Yb4Bi2O (I4/mmm, #139) was studied in vdW-DF2, where its volume equals 27.5 Å³/atom.
C2H6Cl5SeTa (Cmc21, #36) (ε_biax = -2% in the (001) plane) was studied in rVV10, where its theoretical band gap equals 2.04 eV.
Within LDA, Hf3Pt2NiGe3 (P3m1, #156) (remark: doubtful: it includes the strain energy of another functional's geometry) is found to have a formation energy of -0.93 eV/atom.
Within LDA, Sn3TaTeSe7 (Pm, #6) (remark: doubtful: it includes the strain energy of another functional's geometry) is found to have a formation energy of -0.33 eV/atom.
Within HSE06+D3, B2S2O9 (C2, #5) (pressurized to 6 GPa) is found to have a theoretical band gap of 9.56 eV.
Fe3N8 (R-3m) (spins parallel) was studied in HSE06, where its theoretical band gap equals 0.00 eV.
Within PET-OMat-S (machine-learned potential), OsFeP2 (P21/m, #11) is found to have a formation energy of -0.41 eV/atom.
Within HSE06, Co2C (Pbcn, #60) is found to have a formation energy of 0.63 eV/atom. When Co2C (Pnnm) is measured, the formation enthalpy is 16.8 kJ/mol (298 K).